Relaxed structures from a DFT study of a neutral O atom on As's site in clean GaAs(001)-c(4×4)β

They can include metastable forms and reference structures, such as a clean host or a free molecule. Learned potentials proposed many of the starting structures, and made any amorphous part.

A slab (As61Ga48H12O, net moment 1 μB), relaxed in r2SCAN+rVV10 with the first 28 atoms held:
122
Lattice="11.2954 0 0 0 11.2954 0 0 0 32.5" pbc="T T F"
H 3.413 0.589 6
H 9.061 0.589 6
H 5.058 2.235 6
H 10.706 2.235 6
H 0.589 3.413 6
H 6.237 3.413 6
H 3.413 6.237 6
H 9.061 6.237 6
H 5.058 7.882 6
H 10.706 7.882 6
H 0.589 9.061 6
H 6.237 9.061 6
As 4.236 1.412 6.994
As 9.883 1.412 6.994
As 1.412 4.236 6.994
As 7.06 4.236 6.994
As 4.236 7.06 6.994
As 9.883 7.06 6.994
As 1.412 9.883 6.994
As 7.06 9.883 6.994
Ga 0 0 8.406
Ga 5.648 0 8.406
Ga 2.824 2.824 8.406
Ga 8.472 2.824 8.406
Ga 0 5.648 8.406
Ga 5.648 5.648 8.406
Ga 2.824 8.472 8.406
Ga 8.472 8.472 8.406
As 1.424 1.372 9.814
As 7.067 1.376 9.825
As 4.197 4.246 9.821
As 9.844 4.246 9.812
As 1.423 7.021 9.821
As 7.072 7.02 9.812
As 4.198 9.896 9.812
As 9.845 9.894 9.822
Ga 5.605 2.789 11.213
Ga 11.255 2.784 11.188
Ga 5.613 8.436 11.185
Ga 11.259 8.433 11.206
Ga 2.749 5.572 11.269
Ga 8.397 5.572 11.255
Ga 2.752 11.22 11.258
Ga 8.397 11.222 11.269
As 4.179 1.361 12.629
As 9.844 1.371 12.62
As 4.199 7.024 12.61
As 9.833 7.004 12.619
As 1.334 4.164 12.659
As 6.997 4.183 12.669
As 1.357 9.819 12.666
As 6.991 9.808 12.662
Ga 2.749 2.752 14.057
Ga 8.433 2.772 14.052
Ga 5.595 5.631 14.056
Ga 11.223 5.591 14.056
Ga 2.799 8.414 14.054
Ga 8.422 8.398 14.052
Ga 5.583 11.239 14.052
Ga 11.245 11.255 14.05
As 7.019 1.347 15.435
As 4.168 4.196 15.416
As 1.368 6.999 15.434
As 9.845 9.815 15.435
As 1.338 1.355 15.505
As 9.822 4.183 15.494
As 7.007 7.025 15.506
As 4.187 9.833 15.493
Ga 5.576 2.774 16.795
Ga 2.759 5.582 16.843
Ga 11.272 8.415 16.848
Ga 8.444 11.227 16.829
Ga 11.204 2.76 16.94
Ga 8.416 5.6 16.913
Ga 5.611 8.454 16.944
Ga 2.759 11.228 16.908
As 4.189 1.402 18.248
As 6.959 4.141 18.247
As 9.771 1.296 18.34
As 1.386 4.171 18.283
As 4.154 6.986 18.268
As 9.873 7.027 18.28
As 1.332 9.822 18.309
As 7.066 9.916 18.332
Ga 5.515 5.509 19.649
Ga 5.73 0.184 19.691
Ga 8.183 2.61 19.697
Ga 2.785 2.763 19.718
Ga 11.238 5.548 19.674
Ga 2.793 8.43 19.689
Ga 8.536 8.505 19.697
Ga 11.235 11.219 19.775
O 6.749 1.607 20.629
As 7.05 6.97 20.845
As 9.83 3.984 20.975
As 4.255 9.942 20.992
As 1.405 1.325 21.123
As 1.385 6.959 21.135
As 4.238 4.069 21.201
As 9.857 9.868 21.297
Ga 5.794 2.316 22.206
Ga 8.475 5.558 22.166
Ga 5.672 8.402 22.185
Ga 11.273 2.727 22.542
Ga 2.842 11.209 22.547
Ga 2.639 5.422 22.609
Ga 0.181 8.502 22.641
Ga 8.437 0.165 22.705
As 7.153 4.143 23.591
As 9.746 6.883 23.737
As 4.351 6.997 23.656
As 7.046 9.575 23.797
As 4.409 1.206 23.933
As 1.315 4.024 24.125
As 9.972 1.43 24.166
As 1.536 9.895 24.154
As 6.083 5.873 25.065
As 8.855 3.348 25.221
As 10.703 5.154 25.223
As 7.893 7.678 25.209
As 3.443 8.717 25.206
As 5.268 10.538 25.207

A slab (As61Ga48H12O, net moment 1 μB), relaxed in r2SCAN+rVV10 with the first 28 atoms held:
122
Lattice="11.2954 0 0 0 11.2954 0 0 0 32.5" pbc="T T F"
H 3.413 0.589 6
H 9.061 0.589 6
H 5.058 2.235 6
H 10.706 2.235 6
H 0.589 3.413 6
H 6.237 3.413 6
H 3.413 6.237 6
H 9.061 6.237 6
H 5.058 7.882 6
H 10.706 7.882 6
H 0.589 9.061 6
H 6.237 9.061 6
As 4.236 1.412 6.994
As 9.883 1.412 6.994
As 1.412 4.236 6.994
As 7.06 4.236 6.994
As 4.236 7.06 6.994
As 9.883 7.06 6.994
As 1.412 9.883 6.994
As 7.06 9.883 6.994
Ga 0 0 8.406
Ga 5.648 0 8.406
Ga 2.824 2.824 8.406
Ga 8.472 2.824 8.406
Ga 0 5.648 8.406
Ga 5.648 5.648 8.406
Ga 2.824 8.472 8.406
Ga 8.472 8.472 8.406
As 1.422 1.374 9.814
As 7.073 1.37 9.825
As 4.196 4.247 9.822
As 9.844 4.246 9.812
As 1.423 7.021 9.821
As 7.069 7.022 9.812
As 4.198 9.896 9.812
As 9.845 9.895 9.821
Ga 5.609 2.785 11.203
Ga 11.255 2.786 11.191
Ga 5.61 8.435 11.189
Ga 11.258 8.435 11.202
Ga 2.748 5.574 11.273
Ga 8.393 5.571 11.252
Ga 2.752 11.223 11.255
Ga 8.402 11.218 11.278
As 4.185 1.363 12.62
As 9.85 1.372 12.628
As 4.196 7.025 12.619
As 9.83 7.006 12.611
As 1.333 4.166 12.665
As 6.995 4.177 12.662
As 1.356 9.822 12.66
As 6.989 9.803 12.669
Ga 2.767 2.758 14.05
Ga 8.43 2.773 14.051
Ga 5.59 5.615 14.052
Ga 11.214 5.599 14.054
Ga 2.789 8.422 14.056
Ga 8.418 8.383 14.055
Ga 5.58 11.241 14.051
Ga 11.263 11.261 14.057
As 7 1.364 15.435
As 4.16 4.204 15.435
As 1.355 7.007 15.434
As 9.837 9.824 15.416
As 1.385 1.356 15.505
As 9.819 4.186 15.493
As 7.012 6.981 15.506
As 4.184 9.836 15.494
Ga 5.567 2.784 16.82
Ga 11.251 8.429 16.833
Ga 8.434 11.237 16.805
Ga 11.25 2.783 16.899
Ga 2.738 5.596 16.856
Ga 5.594 8.411 16.904
Ga 2.807 11.251 16.948
Ga 8.399 5.556 16.953
As 9.823 1.316 18.249
As 7.049 9.867 18.248
As 4.242 1.422 18.34
As 6.941 4.092 18.332
As 1.38 4.186 18.308
As 4.14 6.987 18.278
As 9.859 7.027 18.267
As 1.327 9.837 18.282
Ga 8.495 8.5 19.648
Ga 5.827 0.106 19.699
Ga 8.28 2.531 19.693
Ga 5.474 5.507 19.696
Ga 11.217 5.58 19.689
Ga 2.773 8.463 19.673
Ga 11.226 11.248 19.717
Ga 2.775 2.792 19.774
O 7.261 1.107 20.632
As 6.961 7.039 20.844
As 9.754 4.071 20.993
As 4.179 10.027 20.974
As 1.31 1.39 21.122
As 1.331 7.052 21.134
As 9.774 9.94 21.199
As 4.15 4.146 21.295
Ga 8.222 0.394 22.203
Ga 8.336 5.608 22.187
Ga 5.534 8.452 22.164
Ga 11.168 2.801 22.546
Ga 2.737 11.285 22.542
Ga 2.532 5.509 22.641
Ga 0.078 8.588 22.608
Ga 5.571 2.558 22.701
As 6.858 9.869 23.586
As 9.66 7.015 23.655
As 4.265 7.13 23.738
As 6.961 4.437 23.799
As 9.602 1.508 23.931
As 1.4 9.988 24.125
As 4.039 1.288 24.163
As 1.178 4.116 24.154
As 7.929 8.142 25.063
As 8.741 3.471 25.205
As 10.566 5.293 25.206
As 6.119 6.34 25.21
As 3.31 8.861 25.222
As 5.158 10.668 25.215

A slab (As61Ga48H12O), relaxed in r2SCAN+rVV10 with the first 28 atoms held:
122
Lattice="11.2954 0 0 0 11.2954 0 0 0 32.5" pbc="T T F"
H 3.413 0.589 6
H 9.061 0.589 6
H 5.058 2.235 6
H 10.706 2.235 6
H 0.589 3.413 6
H 6.237 3.413 6
H 3.413 6.237 6
H 9.061 6.237 6
H 5.058 7.882 6
H 10.706 7.882 6
H 0.589 9.061 6
H 6.237 9.061 6
As 4.236 1.412 6.994
As 9.883 1.412 6.994
As 1.412 4.236 6.994
As 7.06 4.236 6.994
As 4.236 7.06 6.994
As 9.883 7.06 6.994
As 1.412 9.883 6.994
As 7.06 9.883 6.994
Ga 0 0 8.406
Ga 5.648 0 8.406
Ga 2.824 2.824 8.406
Ga 8.472 2.824 8.406
Ga 0 5.648 8.406
Ga 5.648 5.648 8.406
Ga 2.824 8.472 8.406
Ga 8.472 8.472 8.406
As 1.422 1.373 9.824
As 7.07 1.373 9.817
As 4.196 4.245 9.819
As 9.844 4.247 9.814
As 1.422 7.02 9.817
As 7.07 7.021 9.817
As 4.196 9.894 9.814
As 9.845 9.895 9.819
Ga 5.608 2.782 11.197
Ga 11.251 2.79 11.2
Ga 5.607 8.435 11.192
Ga 11.258 8.433 11.196
Ga 2.746 5.571 11.265
Ga 8.397 5.571 11.261
Ga 2.753 11.215 11.268
Ga 8.396 11.222 11.265
As 4.197 1.359 12.624
As 9.83 1.373 12.624
As 4.189 7.015 12.615
As 9.837 7.012 12.615
As 1.336 4.175 12.668
As 6.992 4.168 12.66
As 1.351 9.808 12.668
As 6.99 9.815 12.66
Ga 2.769 2.752 14.041
Ga 5.587 5.606 14.043
Ga 8.422 8.405 14.043
Ga 11.241 11.258 14.04
Ga 8.412 2.765 14.065
Ga 11.228 5.615 14.065
Ga 2.781 8.395 14.066
Ga 5.597 11.245 14.066
As 4.173 4.18 15.433
As 9.829 9.837 15.433
As 1.36 1.353 15.463
As 7.008 1.354 15.492
As 9.819 4.19 15.471
As 1.36 7.001 15.493
As 7.008 7.001 15.46
As 4.183 9.826 15.471
Ga 5.549 2.774 16.87
Ga 11.237 2.775 16.871
Ga 2.766 5.541 16.881
Ga 8.404 5.596 16.889
Ga 5.602 8.411 16.878
Ga 11.239 8.464 16.871
Ga 2.769 11.231 16.88
Ga 8.459 11.235 16.881
As 9.885 1.344 18.317
As 4.125 1.371 18.314
As 1.366 4.121 18.324
As 6.981 4.152 18.266
As 4.154 6.984 18.257
As 9.854 7.025 18.259
As 1.34 9.88 18.321
As 7.022 9.852 18.264
Ga 8.406 2.74 19.659
Ga 5.512 5.517 19.652
Ga 11.262 5.603 19.659
Ga 2.744 8.404 19.657
Ga 8.493 8.492 19.653
Ga 5.598 11.265 19.657
Ga 0.109 0.109 19.844
Ga 2.604 2.599 19.843
O 1.367 1.342 20.902
As 7 7.006 20.903
As 9.935 4.071 20.983
As 4.062 9.943 20.979
As 7 1.356 21.119
As 1.354 7.004 21.12
As 4.103 4.109 21.168
As 9.897 9.903 21.168
Ga 8.448 5.557 22.208
Ga 5.548 8.458 22.202
Ga 2.574 0.133 22.315
Ga 0.107 2.602 22.351
Ga 8.493 0.073 22.582
Ga 5.505 2.641 22.58
Ga 2.635 5.509 22.583
Ga 0.069 8.501 22.58
As 7.119 4.256 23.745
As 9.749 6.884 23.745
As 4.249 7.129 23.741
As 6.874 9.757 23.742
As 3.878 1.444 23.947
As 1.264 10.125 23.949
As 10.109 1.267 23.965
As 1.443 3.892 23.966
As 8.989 3.21 25.063
As 10.795 5.014 25.063
As 6.101 6.115 25.136
As 7.89 7.904 25.136
As 3.198 9.003 25.057
As 4.999 10.808 25.055

A slab (As61Ga48H12O), relaxed in r2SCAN+rVV10 with the first 28 atoms held:
122
Lattice="11.2954 0 0 0 11.2954 0 0 0 32.5" pbc="T T F"
H 3.413 0.589 6
H 9.061 0.589 6
H 5.058 2.235 6
H 10.706 2.235 6
H 0.589 3.413 6
H 6.237 3.413 6
H 3.413 6.237 6
H 9.061 6.237 6
H 5.058 7.882 6
H 10.706 7.882 6
H 0.589 9.061 6
H 6.237 9.061 6
As 4.236 1.412 6.994
As 9.883 1.412 6.994
As 1.412 4.236 6.994
As 7.06 4.236 6.994
As 4.236 7.06 6.994
As 9.883 7.06 6.994
As 1.412 9.883 6.994
As 7.06 9.883 6.994
Ga 0 0 8.406
Ga 5.648 0 8.406
Ga 2.824 2.824 8.406
Ga 8.472 2.824 8.406
Ga 0 5.648 8.406
Ga 5.648 5.648 8.406
Ga 2.824 8.472 8.406
Ga 8.472 8.472 8.406
As 1.425 1.371 9.823
As 7.07 1.373 9.817
As 4.196 4.246 9.819
As 9.844 4.247 9.815
As 1.422 7.021 9.817
As 7.07 7.021 9.816
As 4.197 9.894 9.814
As 9.845 9.895 9.818
Ga 5.608 2.784 11.198
Ga 11.255 2.788 11.196
Ga 5.608 8.435 11.193
Ga 11.258 8.435 11.198
Ga 2.746 5.571 11.265
Ga 8.396 5.574 11.261
Ga 2.755 11.215 11.269
Ga 8.399 11.224 11.265
As 4.198 1.36 12.626
As 9.835 1.374 12.622
As 4.19 7.015 12.615
As 9.835 7.016 12.617
As 1.338 4.171 12.666
As 6.991 4.172 12.661
As 1.351 9.809 12.67
As 6.991 9.816 12.659
Ga 2.771 2.753 14.044
Ga 5.586 5.609 14.048
Ga 8.42 8.41 14.048
Ga 11.243 11.258 14.044
Ga 8.42 2.771 14.058
Ga 11.225 5.609 14.058
Ga 2.781 8.393 14.064
Ga 5.602 11.248 14.065
As 4.174 4.181 15.439
As 9.831 9.838 15.439
As 1.357 1.359 15.469
As 7.026 1.358 15.482
As 9.812 4.2 15.474
As 1.359 6.986 15.483
As 7.007 7.004 15.468
As 4.184 9.827 15.463
Ga 5.577 2.779 16.857
Ga 11.229 2.787 16.871
Ga 2.754 5.533 16.887
Ga 8.401 5.603 16.906
Ga 5.599 8.418 16.88
Ga 11.236 8.438 16.857
Ga 2.773 11.231 16.874
Ga 8.471 11.251 16.887
As 4.145 6.983 18.249
As 4.16 1.375 18.277
As 9.897 1.359 18.336
As 1.356 4.114 18.343
As 6.983 4.157 18.289
As 9.853 7.027 18.282
As 1.34 9.849 18.284
As 7.027 9.865 18.256
Ga 8.399 2.734 19.691
Ga 5.483 5.518 19.66
Ga 11.273 5.613 19.69
Ga 2.743 8.406 19.65
Ga 8.495 8.525 19.66
Ga 5.601 11.269 19.65
Ga 0.162 0.094 19.804
Ga 2.623 2.551 19.803
O 1.558 1.157 20.711
As 6.952 7.058 20.884
As 9.858 4.152 21.029
As 4.064 9.946 20.96
As 6.971 1.38 21.141
As 1.335 7.038 21.141
As 4.044 4.128 21.168
As 9.882 9.966 21.169
Ga 2.534 0.18 22.178
Ga 8.363 5.647 22.226
Ga 5.521 8.49 22.211
Ga 8.459 0.111 22.617
Ga 5.457 2.683 22.576
Ga 2.602 5.548 22.616
Ga 0.032 8.553 22.576
Ga 11.048 2.961 22.788
As 7.041 4.329 23.763
As 9.682 6.967 23.764
As 4.204 7.188 23.756
As 6.82 9.806 23.759
As 3.793 1.48 23.874
As 1.235 10.216 23.875
As 9.968 1.296 24.158
As 1.42 4.037 24.158
As 3.116 9.098 25.039
As 4.911 10.896 25.039
As 8.843 3.327 25.161
As 10.684 5.165 25.16
As 6.032 6.186 25.166
As 7.824 7.977 25.166

A slab (As61Ga48H12O, net moment 1 μB), relaxed in r2SCAN+rVV10 with the first 28 atoms held:
122
Lattice="11.2954 0 0 0 11.2954 0 0 0 32.5" pbc="T T F"
H 3.413 0.589 6
H 9.061 0.589 6
H 5.058 2.235 6
H 10.706 2.235 6
H 0.589 3.413 6
H 6.237 3.413 6
H 3.413 6.237 6
H 9.061 6.237 6
H 5.058 7.882 6
H 10.706 7.882 6
H 0.589 9.061 6
H 6.237 9.061 6
As 4.236 1.412 6.994
As 9.883 1.412 6.994
As 1.412 4.236 6.994
As 7.06 4.236 6.994
As 4.236 7.06 6.994
As 9.883 7.06 6.994
As 1.412 9.883 6.994
As 7.06 9.883 6.994
Ga 0 0 8.406
Ga 5.648 0 8.406
Ga 2.824 2.824 8.406
Ga 8.472 2.824 8.406
Ga 0 5.648 8.406
Ga 5.648 5.648 8.406
Ga 2.824 8.472 8.406
Ga 8.472 8.472 8.406
As 1.425 1.375 9.813
As 7.073 1.364 9.823
As 4.195 4.248 9.819
As 9.852 4.243 9.818
As 1.42 7.02 9.819
As 7.066 7.027 9.814
As 4.197 9.899 9.815
As 9.842 9.892 9.818
Ga 5.614 2.787 11.194
Ga 11.277 2.79 11.204
Ga 8.389 5.568 11.245
Ga 5.608 8.445 11.199
Ga 11.251 8.432 11.198
Ga 2.746 5.575 11.268
Ga 2.75 11.228 11.258
Ga 8.391 11.199 11.277
As 4.195 1.369 12.616
As 9.843 1.365 12.599
As 4.185 7.031 12.612
As 9.82 7.004 12.606
As 1.347 9.822 12.65
As 1.368 4.164 12.692
As 6.99 4.178 12.654
As 6.984 9.799 12.702
Ga 8.434 2.759 14.022
Ga 5.577 5.62 14.035
Ga 11.214 5.605 14.038
Ga 11.237 11.254 14.031
Ga 2.835 2.767 14.092
Ga 8.406 8.346 14.085
Ga 2.778 8.43 14.051
Ga 5.571 11.265 14.073
As 1.372 1.358 15.445
As 1.34 7.011 15.421
As 9.809 9.826 15.41
As 7.005 1.404 15.453
As 4.254 4.215 15.512
As 9.824 4.163 15.452
As 6.988 6.919 15.54
As 4.177 9.838 15.487
Ga 2.737 5.607 16.831
Ga 11.195 8.405 16.815
Ga 8.403 11.241 16.799
Ga 2.788 0 16.888
Ga 11.252 2.762 16.853
Ga 5.578 8.399 16.9
Ga 5.825 2.952 16.968
Ga 8.306 5.356 16.952
O 7.322 3.905 17.886
As 9.78 1.36 18.211
As 9.756 6.976 18.223
As 1.267 9.874 18.238
As 6.988 9.887 18.245
As 4.225 1.516 18.252
As 1.349 4.204 18.258
As 4.085 7.016 18.264
Ga 8.256 2.917 19.327
Ga 5.542 0.011 19.627
Ga 5.4 5.415 19.586
Ga 11.22 5.638 19.632
Ga 2.667 8.461 19.642
Ga 8.43 8.489 19.626
Ga 2.721 2.799 19.724
Ga 11.163 11.271 19.701
As 9.733 4.161 20.848
As 6.896 6.981 20.753
As 6.934 1.519 20.953
As 4.041 9.948 20.971
As 1.277 1.386 21.083
As 1.284 7.055 21.103
As 9.776 9.89 21.186
As 4.025 4.19 21.264
Ga 8.32 5.629 22.112
Ga 5.498 8.412 22.095
Ga 11.084 2.796 22.441
Ga 8.421 0.248 22.477
Ga 2.683 11.291 22.544
Ga 5.416 2.608 22.559
Ga 2.451 5.537 22.633
Ga 0.061 8.568 22.595
As 6.86 9.754 23.59
As 6.977 4.351 23.667
As 9.616 6.975 23.653
As 4.217 7.104 23.684
As 4.047 1.301 24.111
As 9.802 1.488 24.069
As 1.085 4.109 24.071
As 1.373 9.96 24.135
As 6.033 6.157 25.113
As 7.838 7.988 25.069
As 8.689 3.408 25.184
As 10.503 5.245 25.196
As 3.319 8.847 25.198
As 5.169 10.658 25.158

A slab (As61Ga48H12O, net moment 1 μB), relaxed in r2SCAN+rVV10 with the first 28 atoms held:
122
Lattice="11.2954 0 0 0 11.2954 0 0 0 32.5" pbc="T T F"
H 3.413 0.589 6
H 9.061 0.589 6
H 5.058 2.235 6
H 10.706 2.235 6
H 0.589 3.413 6
H 6.237 3.413 6
H 3.413 6.237 6
H 9.061 6.237 6
H 5.058 7.882 6
H 10.706 7.882 6
H 0.589 9.061 6
H 6.237 9.061 6
As 4.236 1.412 6.994
As 9.883 1.412 6.994
As 1.412 4.236 6.994
As 7.06 4.236 6.994
As 4.236 7.06 6.994
As 9.883 7.06 6.994
As 1.412 9.883 6.994
As 7.06 9.883 6.994
Ga 0 0 8.406
Ga 5.648 0 8.406
Ga 2.824 2.824 8.406
Ga 8.472 2.824 8.406
Ga 0 5.648 8.406
Ga 5.648 5.648 8.406
Ga 2.824 8.472 8.406
Ga 8.472 8.472 8.406
As 1.418 1.377 9.815
As 7.078 1.371 9.823
As 4.194 4.25 9.82
As 9.842 4.247 9.815
As 1.423 7.024 9.82
As 7.068 7.019 9.81
As 4.2 9.885 9.819
As 9.847 9.897 9.818
Ga 5.606 2.781 11.193
Ga 11.25 2.789 11.198
Ga 5.605 8.411 11.201
Ga 11.259 8.44 11.2
Ga 2.754 11.225 11.25
Ga 2.746 5.579 11.272
Ga 8.389 5.574 11.254
Ga 8.418 11.228 11.277
As 4.183 1.367 12.612
As 9.829 7.015 12.605
As 6.995 9.807 12.64
As 9.861 1.375 12.654
As 1.326 4.18 12.662
As 6.988 4.17 12.656
As 4.196 6.992 12.652
As 1.358 9.829 12.657
Ga 2.76 2.772 14.034
Ga 8.421 8.406 14.035
Ga 5.59 11.232 14.02
Ga 8.419 2.785 14.058
Ga 5.579 5.547 14.095
Ga 11.206 5.613 14.054
Ga 2.781 8.425 14.052
Ga 0 11.269 14.087
As 6.986 1.349 15.423
As 1.353 7.018 15.433
As 9.833 9.845 15.415
As 1.437 1.383 15.536
As 4.156 4.104 15.514
As 9.811 4.197 15.488
As 6.997 6.998 15.453
As 4.196 9.845 15.467
Ga 2.733 5.589 16.84
Ga 11.277 8.489 16.824
Ga 8.423 11.257 16.802
Ga 5.446 2.517 16.928
Ga 11.248 2.794 16.894
Ga 8.347 5.578 16.896
Ga 5.6 8.414 16.867
Ga 3.001 0.081 16.963
O 4.476 1.065 17.865
As 6.847 4.098 18.249
As 4.109 7.021 18.244
As 9.816 7.09 18.229
As 6.981 9.918 18.216
As 1.377 9.956 18.248
As 9.794 1.368 18.25
As 1.35 4.224 18.29
Ga 5.414 0.145 19.345
Ga 8.364 2.795 19.633
Ga 5.445 5.542 19.649
Ga 11.211 5.667 19.644
Ga 2.692 8.461 19.639
Ga 8.449 8.565 19.631
Ga 11.216 0.009 19.71
Ga 2.756 2.806 19.728
As 6.942 7.071 20.802
As 4.049 10.057 20.863
As 6.842 1.428 20.97
As 9.829 4.187 20.978
As 1.286 1.442 21.115
As 1.291 7.079 21.105
As 4.066 4.234 21.244
As 9.806 9.934 21.194
Ga 8.352 5.674 22.144
Ga 5.529 8.559 22.06
Ga 2.709 0.037 22.514
Ga 8.378 0.223 22.491
Ga 5.424 2.646 22.571
Ga 11.165 2.848 22.555
Ga 2.487 5.575 22.624
Ga 0.083 8.603 22.601
As 4.23 7.205 23.624
As 6.868 9.792 23.65
As 6.986 4.39 23.669
As 9.638 7.022 23.687
As 4.033 1.347 24.112
As 9.756 1.521 24.068
As 1.402 10.015 24.113
As 1.18 4.168 24.158
As 6 6.211 25.074
As 7.83 8.007 25.1
As 8.693 3.456 25.194
As 10.53 5.285 25.219
As 3.329 8.895 25.192
As 5.159 10.722 25.187

A slab (As61Ga48H12O, net moment 1 μB), relaxed in r2SCAN+rVV10 with the first 28 atoms held:
122
Lattice="11.2954 0 0 0 11.2954 0 0 0 32.5" pbc="T T F"
H 3.413 0.589 6
H 9.061 0.589 6
H 5.058 2.235 6
H 10.706 2.235 6
H 0.589 3.413 6
H 6.237 3.413 6
H 3.413 6.237 6
H 9.061 6.237 6
H 5.058 7.882 6
H 10.706 7.882 6
H 0.589 9.061 6
H 6.237 9.061 6
As 4.236 1.412 6.994
As 9.883 1.412 6.994
As 1.412 4.236 6.994
As 7.06 4.236 6.994
As 4.236 7.06 6.994
As 9.883 7.06 6.994
As 1.412 9.883 6.994
As 7.06 9.883 6.994
Ga 0 0 8.406
Ga 5.648 0 8.406
Ga 2.824 2.824 8.406
Ga 8.472 2.824 8.406
Ga 0 5.648 8.406
Ga 5.648 5.648 8.406
Ga 2.824 8.472 8.406
Ga 8.472 8.472 8.406
As 1.413 1.377 9.82
As 7.074 1.371 9.818
As 9.843 4.245 9.811
As 4.194 4.254 9.825
As 1.425 7.023 9.816
As 7.07 7.018 9.814
As 4.201 9.888 9.815
As 9.847 9.895 9.822
Ga 5.607 2.78 11.192
Ga 11.236 2.783 11.204
Ga 5.611 8.423 11.199
Ga 11.266 8.434 11.198
Ga 2.755 11.225 11.248
Ga 2.753 5.595 11.278
Ga 8.396 5.567 11.254
Ga 8.402 11.222 11.273
As 4.194 1.356 12.611
As 1.334 4.175 12.645
As 9.838 7.007 12.602
As 9.816 1.375 12.655
As 6.993 4.164 12.655
As 4.198 7.033 12.657
As 1.364 9.825 12.655
As 6.997 9.802 12.658
Ga 2.769 2.768 14.015
Ga 11.222 5.599 14.041
Ga 8.434 8.392 14.041
Ga 5.592 11.229 14.044
Ga 11.255 11.249 14.043
Ga 8.371 2.764 14.1
Ga 5.6 5.582 14.062
Ga 2.805 8.473 14.092
As 1.382 1.372 15.45
As 4.177 4.142 15.444
As 1.375 7.012 15.413
As 9.841 9.828 15.422
As 6.925 1.337 15.513
As 9.815 4.182 15.469
As 7.015 6.993 15.465
As 4.202 9.912 15.557
Ga 2.771 5.586 16.799
Ga 0.012 8.459 16.813
Ga 8.43 11.228 16.827
Ga 11.249 2.765 16.852
Ga 8.377 5.549 16.893
Ga 5.63 8.415 16.892
Ga 2.888 0.19 16.98
Ga 5.339 2.593 16.966
O 3.877 1.635 17.933
As 9.863 1.3 18.246
As 6.921 4.027 18.246
As 1.439 4.139 18.217
As 4.184 6.956 18.235
As 9.918 6.993 18.219
As 1.432 9.891 18.243
As 7.08 9.827 18.267
Ga 2.931 2.597 19.423
Ga 5.647 0.007 19.597
Ga 8.438 2.7 19.639
Ga 5.553 5.478 19.631
Ga 0.036 5.563 19.619
Ga 2.798 8.407 19.623
Ga 8.572 8.454 19.638
Ga 11.279 11.206 19.703
As 7.069 6.96 20.81
As 9.95 4.083 20.946
As 1.499 1.313 20.978
As 4.187 9.887 20.951
As 7.085 1.294 21.115
As 4.204 4.004 21.083
As 1.422 6.973 21.067
As 9.928 9.812 21.21
Ga 8.478 5.547 22.14
Ga 5.678 8.404 22.12
Ga 0.078 2.734 22.439
Ga 2.647 5.399 22.488
Ga 2.826 11.209 22.511
Ga 8.606 0.086 22.614
Ga 5.551 2.51 22.571
Ga 0.212 8.466 22.587
As 4.382 6.994 23.608
As 7.134 4.241 23.664
As 9.771 6.892 23.678
As 7.017 9.656 23.699
As 4.145 1.221 24.12
As 10.07 1.408 24.066
As 1.364 4.038 24.067
As 1.513 9.875 24.105
As 6.151 6.033 25.098
As 7.968 7.836 25.131
As 3.432 8.713 25.148
As 8.911 3.302 25.154
As 10.727 5.143 25.161
As 5.248 10.565 25.189
